Computed values

Compound; Space group; Theory; Result
CsCaInBr6; P312, trigonal; r2SCAN+rVV10; "nearest-neighbour In–Br distance 2.69 angstrom; nearest-neighbour Ca–Br distance 2.88 angstrom; nearest-neighbour Cs–Br distance 3.56 angstrom"
Tm2Te3; Fddd, orthorhombic; r2SCAN+rVV10; nearest-neighbour Tm–Te distance 3.01 angstrom
CuZnAs2O7; P2_1/c, monoclinic; r2SCAN+U; "nearest-neighbour As–O distance 1.65 angstrom; nearest-neighbour Cu–O distance 1.93 angstrom; nearest-neighbour Zn–O distance 2.01 angstrom"
Zr2AgAl3; R-3m, rhombohedral; r²SCAN; "nearest-neighbour Ag–Al distance 2.64 angstrom; nearest-neighbour Zr–Al distance 3.11 angstrom"
Mg3Ag2Zn; P4/mmm; r²SCAN; "nearest-neighbour Mg–Zn distance 2.84 angstrom; nearest-neighbour Mg–Ag distance 2.85 angstrom"
Na2PdRh2Se6; C2/m, monoclinic; r²SCAN; "nearest-neighbour Rh–Se distance 2.49 angstrom; nearest-neighbour Pd–Se distance 2.52 angstrom; nearest-neighbour Na–Se distance 2.98 angstrom"
ErPS; Pnma; r²SCAN; "first-neighbor distance r(P–P) 2.24 angstrom; nearest-neighbour Er–S distance 2.71 angstrom"
FeGaTeO6; P-31c, trigonal; r2SCAN+U; "nearest-neighbour Te–O distance 1.93 angstrom; nearest-neighbour Ga–O distance 1.97 angstrom; nearest-neighbour Fe–O distance 2.07 angstrom"
ordered PbI1.5Br0.5; P6_3mc, hexagonal; r2SCAN+rVV10; "nearest-neighbour Pb–Br distance 3.05 angstrom; nearest-neighbour Pb–I distance 3.23 angstrom"
La4Mn2As5; P-3m1, trigonal; r2SCAN+rVV10; "nearest-neighbour Mn–As distance 2.51 angstrom; nearest-neighbour La–As distance 3.02 angstrom"
TlAg2AsCl6; R3, rhombohedral; r2SCAN+rVV10; "nearest-neighbour As–Cl distance 2.42 angstrom; nearest-neighbour Ag–Cl distance 2.61 angstrom; nearest-neighbour Tl–Cl distance 3.11 angstrom"
Ti3Sn2O10; Cmm2, orthorhombic; r²SCAN; "nearest-neighbour Ti–O distance 1.92 angstrom; nearest-neighbour Sn–O distance 2.04 angstrom"